{"formula": "NH3 on the monoclinic HfO2(-111) facet, hydroxylated with 2.3 terminal and 2.3 bridging OH per nm² and carrying 2.3 H2O per nm²", "case": "molecularly adsorbed at 0.76 per nm²", "xc": "RPA@PBEsol//r2SCAN+rVV10", "remark": "not checked against measurements", "binding energy to the surface (negative if bound) [eV]": -1.07}
{"formula": "bare (100)-oriented TiN surface", "case": "ordered monolayer of the thiol C11H24OS (R-SH → RS* + ½ H2, R = 11-hydroxyundecyl), surface density 4.48 molecules per nm², 2 in each cell", "xc": "BEEF-vdW on rev-vdW-DF2 geometries", "remark": "not checked against measurements", "reaction energy per molecule relative to the uncoated surface and gas-phase molecules (negative = favorable) [eV]": -1.64, "work function Φ of the uncoated substrate [eV]": 3.14}
{"formula": "subsurface interstitial N under the Ru(0001) surface", "case": "the most weakly bound atom of an adsorbed layer of 5.2 N atoms/nm² (3 per cell), with the others left on the surface, most stable site up to 2.15 Å deep", "xc": "rev-vdW-DF2", "N vib. freq. (fixed host, min. of 3 modes) [1/cm]": 567, "median of the three nitrogen vibration frequencies in the rigid-lattice approximation [1/cm]": 575, "highest of three vibrational eigenfrequencies with only the N atom free to move [1/cm]": 784}
{"formula": "an isolated pair of neutral Ti and Au atoms", "case": "lowest electronic state found, spin-unrestricted", "xc": "scalar-relativistic ωB97M-V", "remark": "unlike r2SCAN's", "excess of α over β electrons at an interatomic distance of 0.35 Å": 1}
{"formula": "vitreous GeO2", "case": "reaction Ge-O + H2O → Ge-OH + H-O of one molecule with one Ge-O bond, single reaction site chosen for low ETS and low E_product, 1.77 Å bond, first shell of attacked Ge: 4 O, of leaving O: 2 Ge, θ(Ge–O–Ge) = 114°", "xc": "rev-vdW-DF2 on r2SCAN+rVV10 geometries", "remark": "barely checked against measurements; a learned potential made the glass; probably about 0.2 eV too low, to judge by coupled cluster on molecules", "relative TS energy ΔETS (w.r.t. the gas-phase reactant and guest-free glass) [eV]": -0.04, "E_act with respect to the molecule's most favorable state next to the bond [eV]": 0.47}
{"formula": "tetragonal AuSi3Sr", "sg": "#107", "case": "crystal structure from r2SCAN", "xc": "HSE06 + Boltzmann transport with a constant mean free path", "remark": "not checked against measurements", "transverse orbital magnetoresistance Δρ/ρ at Bλ = 100 T nm (averaged over three axes) [%]": 1.2, "transverse orbital magnetoresistance Δρ/ρ at Bλ = 1000 T nm (averaged over three axes) [%]": 20, "orbital Δρ∥/ρ0 averaged over three axes at Bℓ = 100 T·nm [%]": 0.58, "orbital Δρ∥/ρ0 averaged over three axes at Bℓ = 1000 T·nm [%]": 4.4}
{"formula": "clean tungsten (110) surface", "case": "reaction MoOF4 → MoOF3* + F* at a full inhibitor layer of acetic acid (bound by AcOH → C2H3O2* + ½ H2; 7.4 per nm²), in-plane cell area 1.48 nm², pressure of the gas 10 Pa", "xc": "transition-state theory on rev-vdW-DF2//r2SCAN+rVV10", "remark": "not checked against measurements; an unconfirmed saddle; each molecule is taken to wait as the bound ion; its electronic state is in doubt; the inhibitors move aside, over an unknown barrier; the top may be a constrained point on the way into the layer; with estimated vibrations", "lg(k_rev/s⁻¹), T = 400 °C": 0.6}
{"formula": "silicon", "sg": "#227", "case": "ordered alloy formed by replacing 1 out of every 16 Si atoms with In, electrically neutral F-43m cell of Si15In, tensile test along [111], fully relaxed apart from the imposed strain", "xc": "RPBE", "remark": "not checked against measurements; earlier instabilities weren't tested", "tensile σ_ideal (first true-stress peak) [GPa]": 15.1, "nominal tensile strain at the stress maximum [%]": 16.4, "Δσ_ideal/σ_ideal(pure host) [%]": -18.0}